First-principles data

r2SCAN gives ordered Sn0.2Ge0.4Si0.4 [Cm] (+1.5% (001) biaxial strain) a lattice constant a of 13.65 Å, a lattice constant b of 4.125 Å, a lattice constant c of 9.966 Å, a density of 4.380 g/cm³, a mean distance to the nearest neighbour of 2.445 Å and a shortest distance from Ge to its first shell of neighbours of 2.400 Å.
LDA predicts that Ba2YInSe5 [Cmc21] (-1% (001) biaxial strain) has a mean electron mass of 0.20 electron masses.
GW (G0W0@PBE) gives ZrSiO4 [F-43m] a calculated smallest direct gap of 7.005 eV.
PET-OMat-S (machine-learned potential) predicts that HfMn6Sn4Ge2 [P6/mmm] has a volume of 16.1 Å³ per atom.